Computed values

Task: estimate the r2SCAN result for hexagonal lanthanum phosphate [P6$_{2}$22] (remark: signs depend on the cell's orientation).
Answer: ionic contribution to the Pockels coefficient r$_{41}$ 0.09 pm/V

Q: What does r2SCAN give for Ga2Se2S [Cc] (remark: signs depend on the cell's orientation)?
A: The ionic contribution to the Pockels coefficient r$_{33}$ is 1.81 pm/V, the ionic contribution to the Pockels coefficient r$_{13}$ is -1.58 pm/V, the ionic contribution to the Pockels coefficient r$_{51}$ is -0.48 pm/V, the ionic contribution to the Pockels coefficient r$_{23}$ is -0.51 pm/V, the ionic contribution to the Pockels coefficient r$_{42}$ is -0.12 pm/V and the ionic contribution to the Pockels coefficient r$_{11}$ is 0.78 pm/V.

Task: estimate the r2SCAN result for monoclinic tantalum oxyphosphate [Cc] (remark: signs depend on the cell's orientation).
Answer: ionic contribution to the Pockels coefficient r$_{33}$ 73.5 pm/V, ionic contribution to the Pockels coefficient r$_{31}$ 40.7 pm/V, ionic contribution to the Pockels coefficient r$_{53}$ 34.4 pm/V, ionic contribution to the Pockels coefficient r$_{13}$ 31.9 pm/V, ionic contribution to the Pockels coefficient r$_{51}$ 20.2 pm/V and ionic contribution to the Pockels coefficient r$_{11}$ 19.4 pm/V

Q: What does r2SCAN give for Y3WO6(BO3) [P63] (remark: signs depend on the cell's orientation)?
A: The ionic contribution to the Pockels coefficient r$_{33}$ is 1.43 pm/V, the ionic contribution to the Pockels coefficient r$_{13}$ is 0.24 pm/V, the ionic contribution to the Pockels coefficient r$_{41}$ is -0.14 pm/V and the ionic contribution to the Pockels coefficient r$_{51}$ is -0.02 pm/V.

Task: estimate the r2SCAN result for BaSn2O3 [C2] (remark: signs depend on the cell's orientation).
Answer: ionic contribution to the Pockels coefficient r$_{22}$ 2.06 pm/V, ionic contribution to the Pockels coefficient r$_{41}$ 2.72 pm/V, ionic contribution to the Pockels coefficient r$_{12}$ 3.04 pm/V, ionic contribution to the Pockels coefficient r$_{61}$ -2.16 pm/V, ionic contribution to the Pockels coefficient r$_{32}$ 1.70 pm/V and ionic contribution to the Pockels coefficient r$_{63}$ 0.62 pm/V

Task: estimate the r2SCAN result for hexagonal Au1 Ge1 La3 S7 [P6$_{3}$] (remark: signs depend on the cell's orientation).
Answer: ionic contribution to the Pockels coefficient r$_{33}$ -0.82 pm/V, ionic contribution to the Pockels coefficient r$_{51}$ -0.08 pm/V, ionic contribution to the Pockels coefficient r$_{13}$ 0.14 pm/V and ionic contribution to the Pockels coefficient r$_{41}$ 0.23 pm/V

Q: What does r2SCAN and r2SCAN+rVV10 give for monoclinic niobium oxide dibromide [C2] (remark: signs depend on the cell's orientation)?
A: The ionic contribution to the Pockels coefficient r$_{22}$ is -36.4 pm/V, the ionic contribution to the Pockels coefficient r$_{12}$ is -4.16 pm/V, the ionic contribution to the Pockels coefficient r$_{32}$ is -3.04 pm/V, the ionic contribution to the Pockels coefficient r$_{43}$ is -2.72 pm/V, the ionic contribution to the Pockels coefficient r$_{52}$ is -0.44 pm/V and the ionic contribution to the Pockels coefficient r$_{41}$ is 0.61 pm/V.

Task: estimate the r2SCAN result for half-Heusler TiIrAs [F-43m] (remark: signs depend on the cell's orientation).
Answer: ionic contribution to the Pockels coefficient r$_{41}$ -1.19 pm/V

Q: What does r2SCAN give for defect chalcopyrite mercury thiogallate (remark: signs depend on the cell's orientation)?
A: The ionic contribution to the Pockels coefficient r$_{41}$ is -2.27 pm/V, the ionic contribution to the Pockels coefficient r$_{63}$ is -2.14 pm/V, the ionic contribution to the Pockels coefficient r$_{51}$ is 0.30 pm/V and the ionic contribution to the Pockels coefficient r$_{13}$ is 0.21 pm/V.

Q: What does r2SCAN and r2SCAN+rVV10 give for rhombohedral Mg4 Se5 Zn1 [R3m] (remark: signs depend on the cell's orientation)?
A: The ionic contribution to the Pockels coefficient r$_{22}$ is 0.26 pm/V, the ionic contribution to the Pockels coefficient r$_{33}$ is -0.50 pm/V, the ionic contribution to the Pockels coefficient r$_{13}$ is 0.12 pm/V and the ionic contribution to the Pockels coefficient r$_{51}$ is 0.29 pm/V.

Task: estimate the r2SCAN and r2SCAN+rVV10 result for tetragonal cadmium diarsenide [I4$_{1}$22] (remark: signs depend on the cell's orientation).
Answer: ionic contribution to the Pockels coefficient r$_{41}$ -0.41 pm/V

Task: estimate the r2SCAN result for KNO3 [R3m] (remark: signs depend on the cell's orientation).
Answer: ionic contribution to the Pockels coefficient r$_{22}$ -0.51 pm/V, ionic contribution to the Pockels coefficient r$_{13}$ 0.33 pm/V, ionic contribution to the Pockels coefficient r$_{33}$ 0.23 pm/V and ionic contribution to the Pockels coefficient r$_{51}$ -0.50 pm/V

Task: estimate the r2SCAN result for KNbSi2O7 [P4bm] (remark: signs depend on the cell's orientation).
Answer: ionic contribution to the Pockels coefficient r$_{33}$ -8.17 pm/V, ionic contribution to the Pockels coefficient r$_{51}$ -2.41 pm/V and ionic contribution to the Pockels coefficient r$_{13}$ -1.18 pm/V

Q: What does r2SCAN give for monoclinic As3 O9 Sc1 [Cc] (remark: signs depend on the cell's orientation)?
A: The ionic contribution to the Pockels coefficient r$_{42}$ is 1.00 pm/V, the ionic contribution to the Pockels coefficient r$_{23}$ is 0.98 pm/V, the ionic contribution to the Pockels coefficient r$_{11}$ is 0.63 pm/V, the ionic contribution to the Pockels coefficient r$_{33}$ is -0.51 pm/V, the ionic contribution to the Pockels coefficient r$_{13}$ is -0.50 pm/V and the ionic contribution to the Pockels coefficient r$_{21}$ is 0.63 pm/V.

Q: What does r2SCAN give for orthorhombic As1 O7 Sc3 [C222$_{1}$] (remark: signs depend on the cell's orientation)?
A: The ionic contribution to the Pockels coefficient r$_{63}$ is -1.46 pm/V, the ionic contribution to the Pockels coefficient r$_{52}$ is -0.09 pm/V and the ionic contribution to the Pockels coefficient r$_{41}$ is 0.05 pm/V.

Q: What does r2SCAN give for trigonal Mg1 O5 Zn4 [P3m1] (remark: signs depend on the cell's orientation)?
A: The ionic contribution to the Pockels coefficient r$_{33}$ is -0.58 pm/V, the ionic contribution to the Pockels coefficient r$_{13}$ is 0.19 pm/V, the ionic contribution to the Pockels coefficient r$_{51}$ is 0.13 pm/V and the ionic contribution to the Pockels coefficient r$_{22}$ is 0.07 pm/V.

Q: What does r2SCAN and r2SCAN+rVV10 give for tetragonal Ag2 Mg1 Se4 Ti1 [I-4] (remark: signs depend on the cell's orientation)?
A: The ionic contribution to the Pockels coefficient r$_{41}$ is -2.16 pm/V, the ionic contribution to the Pockels coefficient r$_{63}$ is -1.23 pm/V, the ionic contribution to the Pockels coefficient r$_{13}$ is -0.32 pm/V and the ionic contribution to the Pockels coefficient r$_{51}$ is -0.51 pm/V.

Q: What does r2SCAN and r2SCAN+rVV10 give for InAlSnF6 [Cm] (remark: signs depend on the cell's orientation)?
A: The ionic contribution to the Pockels coefficient r$_{62}$ is -6.44 pm/V, the ionic contribution to the Pockels coefficient r$_{13}$ is 4.86 pm/V, the ionic contribution to the Pockels coefficient r$_{11}$ is -3.21 pm/V, the ionic contribution to the Pockels coefficient r$_{42}$ is -3.85 pm/V, the ionic contribution to the Pockels coefficient r$_{23}$ is -2.15 pm/V and the ionic contribution to the Pockels coefficient r$_{33}$ is 1.07 pm/V.

Task: estimate the r2SCAN result for hexagonal Ca2 O8 Sn3 [P6$_{3}$mc] (remark: signs depend on the cell's orientation).
Answer: ionic contribution to the Pockels coefficient r$_{33}$ 1.46 pm/V, ionic contribution to the Pockels coefficient r$_{13}$ -0.23 pm/V and ionic contribution to the Pockels coefficient r$_{51}$ -0.16 pm/V

Task: estimate the r2SCAN result for LaGaOSe2 [Pca21] (remark: signs depend on the cell's orientation).
Answer: ionic contribution to the Pockels coefficient r$_{33}$ -0.11 pm/V, ionic contribution to the Pockels coefficient r$_{42}$ -0.21 pm/V, ionic contribution to the Pockels coefficient r$_{51}$ -0.21 pm/V, ionic contribution to the Pockels coefficient r$_{13}$ -0.12 pm/V and ionic contribution to the Pockels coefficient r$_{23}$ 0.04 pm/V

Q: What does r2SCAN give for P2O5 [Fdd2] (remark: signs depend on the cell's orientation)?
A: The ionic contribution to the Pockels coefficient r$_{42}$ is -1.24 pm/V, the ionic contribution to the Pockels coefficient r$_{51}$ is -1.07 pm/V, the ionic contribution to the Pockels coefficient r$_{33}$ is -0.44 pm/V, the ionic contribution to the Pockels coefficient r$_{13}$ is 0.37 pm/V and the ionic contribution to the Pockels coefficient r$_{23}$ is 0.18 pm/V.

Task: estimate the r2SCAN result for hexagonal K6 Mg1 O4 [P6$_{3}$mc] (remark: signs depend on the cell's orientation).
Answer: ionic contribution to the Pockels coefficient r$_{33}$ 0.63 pm/V, ionic contribution to the Pockels coefficient r$_{13}$ 0.39 pm/V and ionic contribution to the Pockels coefficient r$_{51}$ -0.48 pm/V

Q: What does r2SCAN give for rhombohedral La1 Mo1 N3 [R3c] (remark: signs depend on the cell's orientation)?
A: The ionic contribution to the Pockels coefficient r$_{33}$ is -9.02 pm/V, the ionic contribution to the Pockels coefficient r$_{51}$ is -11.7 pm/V, the ionic contribution to the Pockels coefficient r$_{13}$ is -3.67 pm/V and the ionic contribution to the Pockels coefficient r$_{22}$ is -4.08 pm/V.

Task: estimate the r2SCAN and r2SCAN+rVV10 result for tetragonal Cd1 Mg1 Se2 [P-4m2] (remark: signs depend on the cell's orientation).
Answer: ionic contribution to the Pockels coefficient r$_{51}$ 0.55 pm/V and ionic contribution to the Pockels coefficient r$_{13}$ 0.30 pm/V